{"compound": "O(2×1)/Mo(110) with threefold-hollow adsorption at θ_O = 0.5", "system": "C atom (in C6H15O3Si; bonded to 2 H, O and C; one of 3 alike) of reacted Si(OEt)4 (split into C6H15O3Si (on Mo and O) and C2H5O (on Mo)), coverage 0.89 per nm²", "method": "PBEsol ΔSCF on r²SCAN+rVV10 geometries", "remark": "not checked against measurements; other products may be lower; the hole is probably overscreened in this small cell", "core-level C 1s binding-energy shift (relative to C bonded to 2 H, O and C in gaseous Si(OEt)4, after adding the adsorbate-free surface's work function) [eV]": -0.17}
{"compound": "non-crystalline SiO2 carrying 4.1 OH per nm² of surface", "system": "C atom (in C7H20NSi, which has no bond to the surface; bonded to 2 H, N and C; one of 2 alike) of reacted SiMe3(NEt2) (turned into C7H20NSi (with H from the slab, with no bond to the surface)), coverage 0.69 per nm²", "method": "r²SCAN ΔSCF on r²SCAN+rVV10 geometries", "remark": "not checked against measurements; one small patch, and a learned potential made the glass; the surface is metastable, as it has a lower form; other products may be lower", "core-level C 1s binding-energy shift (relative to C bonded to 2 H, N and C in gaseous SiMe3(NEt2)) [eV]": 0.93, "initial-state part of the C 1s shift (relative to C bonded to 2 H, N and C in gaseous SiMe3(NEt2)) [eV]": 1.55, "final-state (screening) part of the C 1s shift (relative to C bonded to 2 H, N and C in gaseous SiMe3(NEt2)) [eV]": -0.62}
{"compound": "bare Cu(100)", "system": "C atom (in C3H9Si; bonded to 3 H and Si; one of 3 alike) of the adsorbed product of the step SiMe3(NMe2) → SiMe3* + NMe2*, coverage 0.99 per nm²", "method": "PBEsol ΔSCF on r²SCAN+rVV10 geometries", "remark": "not checked against measurements; the product may have lower forms", "C 1s core-level shift vs. C bound to 3 H and Si in gas-phase DMATMS after adding the work function of the adsorbate-free surface [eV]": -1.32}
{"compound": "hydroxylated m-HfO2(-111) slab with 2.3 singly coordinated and 2.3 bridge-bonded OH groups per nm² of surface", "system": "C atom (bonded to 3 H and Si; one of 3 alike) of intact adsorbed SiMe3(NMe2), coverage 0.76 per nm²", "method": "r²SCAN ΔSCF on r²SCAN+rVV10 geometries", "remark": "not checked against measurements", "binding-energy offset of the C 1s XPS peak from that of C bonded to 3 H and one Si in gas-phase N-(trimethylsilyl)dimethylamine [eV]": -0.15, "initial-state C 1s CLS (ref.: C bonded to 3 H and Si in gas-phase DMATMS) [eV]": 0.71, "final-state term of ΔEB(C 1s) relative to C bonded to 3 H and Si in gaseous (CH3)3SiN(CH3)2 [eV]": -0.86}
{"compound": "SiO2-covered 4H-SiC(11-20)", "system": "C atom (bonded to 4 Si at 1.85 to 2.12 Å; 3.0 Å from the defect's centre; 5.2 Å into the 4H-SiC from the interface) at a C vacancy (charge -2; 3.8 Å into the 4H-SiC from the interface) in a stack", "method": "r²SCAN ΔSCF on HSE06 geometries", "remark": "atoms' shifts narrowly missed their lab check; one small model of the interface", "C 1s core-level shift relative to the mean binding energy inside defect-free 4H-SiC [eV]": -1.35}
{"compound": "(-111)-oriented monoclinic ZrO2 after surface hydroxylation (4.5 × 10¹⁴ OH/cm² in bridging sites)", "system": "C atom (bonded to 3 H and Si; one of 6 alike) of intact adsorbed SiMe3(NHSiMe3), coverage 0.75 per nm²", "method": "r²SCAN ΔSCF on r²SCAN+rVV10 geometries", "remark": "not checked against measurements; a bond of the surface opens", "core-level C 1s binding-energy shift (relative to C bonded to 3 H and Si in gaseous SiMe3(NHSiMe3)) [eV]": -0.41, "initial-state part of the C 1s shift (relative to C bonded to 3 H and Si in gaseous SiMe3(NHSiMe3)) [eV]": 0.50, "final-state (screening) part of the C 1s shift (relative to C bonded to 3 H and Si in gaseous SiMe3(NHSiMe3)) [eV]": -0.91}
{"compound": "uncovered (111) face of rhodium", "system": "C atom (bonded to 2 O and C) of intact adsorbed EtCOOH, coverage 1.01 per nm²", "method": "PBEsol ΔSCF on r²SCAN+rVV10 geometries", "remark": "not checked against measurements", "C 1s BE shift referenced to C with 2 O and one C as bonded neighbours in propanoic acid vapour, after addition of the adsorbate-free substrate's work function [eV]": -2.10}
{"compound": "clean MgO(100) slab", "system": "C atom (bonded to H and 2 C; one of 5 alike) of intact adsorbed aniline, coverage 0.71 per nm²", "method": "r²SCAN ΔSCF on r²SCAN+rVV10 geometries", "remark": "not checked against measurements", "core-level C 1s binding-energy shift (relative to C bonded to H and 2 C in gaseous aniline, 1.39 and 1.40 Å from its heavy neighbours) [eV]": -0.25, "initial-state part of the C 1s shift (relative to C bonded to H and 2 C in gaseous aniline, 1.39 and 1.40 Å from its heavy neighbours) [eV]": 0.67, "final-state (screening) part of the C 1s shift (relative to C bonded to H and 2 C in gaseous aniline, 1.39 and 1.40 Å from its heavy neighbours) [eV]": -0.92}
{"compound": "4H-SiC", "space_group": "P63mc", "system": "Mg on Si's site next to interstitial H, 4H polytype, charge -1, on the Si site with 4 C at 1.88 to 1.89 Å, atom: C with 1 H at 1.09 Å, 3 Si at 1.87 to 1.88 Å and 1 Mg at 2.55 Å, 1.1 Å from the defect", "method": "r²SCAN ΔSCF", "remark": "such values missed their lab check; it made C-H's shift too negative", "C 1s core-level shift relative to the same site in the perfect crystal [eV]": 0.07, "C 1s BE shift referenced to the mean over C sites in the pristine host [eV]": 0.10}
{"compound": "bare Ru(0001)", "system": "C atom (bonded to H and 2 C, and to Ru of the surface; one of 3 alike) of intact adsorbed aniline, coverage 0.99 per nm²", "method": "r²SCAN ΔSCF on r²SCAN+rVV10 geometries", "remark": "not checked against measurements", "work-function-corrected C 1s binding-energy shift (φ of the adsorbate-free surface added) relative to C bonded to H and 2 C in the free aniline molecule, with bonds of 1.39 and 1.40 Å to heavy atoms [eV]": -0.26, "initial-state part of the C 1s shift (relative to C bonded to H and 2 C in gaseous aniline, 1.39 and 1.40 Å from its heavy neighbours, after adding the adsorbate-free surface's work function) [eV]": 2.35, "final-state (screening) part of the C 1s shift (relative to C bonded to H and 2 C in gaseous aniline, 1.39 and 1.40 Å from its heavy neighbours, after adding the adsorbate-free surface's work function) [eV]": -2.61}
{"compound": "clean AlN(10-10) slab", "system": "C atom (in CH3; bonded to 3 H, and to Al of the surface) of reacted SiMe3(NMe2) (split into C4H12NSi (on Al and N) and CH3 (on Al)), coverage 1.08 per nm²", "method": "r²SCAN ΔSCF on r²SCAN+rVV10 geometries", "remark": "not checked against measurements; other products may be lower", "binding-energy offset of the C 1s XPS peak from that of C bonded to 3 H and one Si in gas-phase N-(trimethylsilyl)dimethylamine [eV]": -1.68, "initial-state C 1s CLS (ref.: C bonded to 3 H and Si in gas-phase DMATMS) [eV]": -0.23, "final-state term of ΔEB(C 1s) relative to C bonded to 3 H and Si in gaseous (CH3)3SiN(CH3)2 [eV]": -1.45}
{"compound": "β-Si3N4(0001) slab terminated by 6.0 NH2 and 6.0 NH per square nanometer of surface", "system": "C atom (in C10H24N3W; bonded to 3 H and N; one of 2 alike) of the adsorbed product of the step N-H* + W(NtBu)2(NMe2)2 → N-W(NtBu)2(NMe2)* + HNMe2, coverage 0.67 per nm²", "method": "PBEsol ΔSCF on r²SCAN+rVV10 geometries", "remark": "not checked against measurements; the product may have lower forms", "core-level C 1s binding-energy shift (relative to C bonded to 3 H and N in gaseous W(NtBu)2(NMe2)2) [eV]": -1.01}
{"compound": "clean RuAl(110) slab", "system": "C atom (bonded to 3 H and C; C-C 1.53 Å; one of 2 alike) of intact adsorbed GaEt3, coverage 1.00 per nm²", "method": "RPBE ΔSCF on r²SCAN+rVV10 geometries", "remark": "not checked against measurements; partly dissociated, with a bond stretched by over 18%; at best metastable, as a reacted form is lower", "C 1s binding energy shift relative to C bonded to 3 H and C in gas-phase triethylgallium, after adding the work function of the adsorbate-free surface [eV]": -1.11}
{"compound": "pristine α-Al2O3(0001)", "system": "C atom (in C3H5O2; bonded to 3 H and C) of reacted EtCOOH (split into C3H5O2 (on Al) and H (on O)), coverage 0.73 per nm²", "method": "HSE06 ΔSCF on r²SCAN+rVV10 geometries", "remark": "not checked against measurements; other products may be lower", "core-level C 1s binding-energy shift (relative to C bonded to 3 H and C in gaseous EtCOOH) [eV]": -0.60}
{"compound": "bare CoSi2(111), ending in a Si-Co-Si trilayer", "system": "C atom (in C2H3O; bonded to O and C, and to Co of the surface) of reacted acetic acid (split into C2H3O (on Co and Si) and OH (on Si)), coverage 0.91 per nm²", "method": "r²SCAN ΔSCF on r²SCAN+rVV10 geometries", "remark": "not checked against measurements; other products may be lower", "C 1s core-level shift relative to C bonded to 2 O and one C in gas-phase AcOH after adding the work function of the adsorbate-free surface [eV]": -4.82, "initial-state term of ΔEB(C 1s) relative to C bonded to 2 O and C in gaseous AcOH (adsorbate-free work function φ added to the surface EB) [eV]": 0.22, "screening contribution to the C 1s binding energy shift with respect to C bound to 2 O and C in gaseous AcOH (adsorbate-free surface work function added) [eV]": -5.04}
{"compound": "dimerized Si(100) (2×1) with a monolayer of H, one on each dimer atom", "system": "C atom (in C8H11O2Si; bonded to 2 C and Si) of the adsorbed product of the step Si-H* + SiPh(OMe)3 → Si-SiPh(OMe)2* + MeOH, coverage 0.85 per nm²", "method": "PBEsol ΔSCF on r²SCAN+rVV10 geometries", "remark": "not checked against measurements; the product may have lower forms", "core-level C 1s binding-energy shift (relative to C bonded to 2 C and Si in gaseous SiPh(OMe)3) [eV]": -0.88}
{"compound": "clean GaN(10-10) slab", "system": "C atom (bonded to 3 H and C) of intact adsorbed acetic acid, coverage 1.01 per nm²", "method": "r²SCAN ΔSCF on r²SCAN+rVV10 geometries", "remark": "not checked against measurements; at best metastable, as a reacted form is lower", "C 1s XPS chemical shift referenced to the C atom bonded to C and 3 H in the free AcOH molecule [eV]": -2.66, "ΔBE_initial-state(C 1s) vs. C bonded to 3 H and C in AcOH(g) [eV]": -0.93, "ΔBE_final-state(C 1s) vs. C bonded to 3 H and C in AcOH(g) [eV]": -1.73}
{"compound": "hydroxyl-terminated wurtzite ZnO(0001) with bridging OH at a surface density of 5.6 nm⁻²", "system": "C atom (bonded to 2 O and C, and to O of the surface) of intact adsorbed acetic acid, coverage 0.92 per nm²", "method": "PBEsol ΔSCF on r²SCAN+rVV10 geometries", "remark": "not checked against measurements; the slab has an unscreened polarization field; at best metastable, as a reacted form is lower; a bond of the surface opens", "C 1s XPS chemical shift referenced to the C atom bonded to C and 2 O in the free AcOH molecule [eV]": -3.21}
{"compound": "bare cubic TaN(100), distorted", "system": "C atom (in CO; bonded to O, and to N of the surface) of reacted CO (turned into CNO (with N from the slab, on Ta)), coverage 0.65 per nm²", "method": "RPBE ΔSCF on r²SCAN+rVV10 geometries", "remark": "not checked against measurements; the thin slab distorts; the surface is metastable, as it has a lower form; includes a rearrangement of the slab; the slab is probably too thin, so it may be 0.4 eV off; other products may be lower", "C 1s core-level shift (CLS) from C bound to O in gas-phase CO after conversion to the vacuum scale by adding the adsorbate-free surface's work function [eV]": -5.57}
{"compound": "bare Ir(111)", "system": "C atom (bonded to H and 2 C; one of 4 alike) of intact adsorbed MgCp2, coverage 0.98 per nm²", "method": "r²SCAN ΔSCF on r²SCAN+rVV10 geometries", "remark": "not checked against measurements; partly dissociated, with a bond stretched by over 18%", "core-level C 1s binding-energy shift (relative to C bonded to H, 2 C and Mg in gaseous MgCp2, after adding the adsorbate-free surface's work function) [eV]": -0.58, "initial-state part of the C 1s shift (relative to C bonded to H, 2 C and Mg in gaseous MgCp2, after adding the adsorbate-free surface's work function) [eV]": 1.98, "final-state (screening) part of the C 1s shift (relative to C bonded to H, 2 C and Mg in gaseous MgCp2, after adding the adsorbate-free surface's work function) [eV]": -2.56}